## InGaZnO4 in a low-density amorphous state at 5.53 g/cm³, In atom (neighbours O at 2.06, 2.11, 2.19 and 2.28 Å; H at 1.80 Å; nearest metal Ga at 3.23 Å; 1.8 Å from the defect) at an O vacancy holding one H (charge 0; as H on metal; the missing O was bonded to 4 In; nearest metals In at 2.2 Å, In at 2.3 Å, In at 2.6 Å, In at 2.7 Å and Ga at 3.6 Å)
r2SCAN results
remark: a learned potential made the glass; this form is never the stable one in HSE06
spin-up minus spin-down s-electron count in the atomic PAW sphere: 0.010 electrons
np↑ − np↓ within the atomic PAW sphere: 0.011 electrons
l = 2 spin population in the atom's PAW augmentation sphere: 0.001 electrons